First-principles data

We ran PBEsol ΔSCF on r2SCAN+rVV10 geometries on a C atom (in C6H14NSi; bonded to 2 H and 2 C; one of 2 alike) of the adsorbed product of the step O-H* + SiMe3(NC4H8) → O-SiMe2(NC4H8)* + CH4 on a-SiO2 (4.1 OH/nm²) (adsorption density 0.69 nm⁻²) (remark: not checked against measurements; one small patch, and a learned potential made the glass; the surface is metastable, as it has a lower form; the product may have lower forms) and found that its core-level C 1s binding-energy shift (relative to C bonded to 2 H and 2 C in gaseous SiMe3(NC4H8)) is -0.16 eV.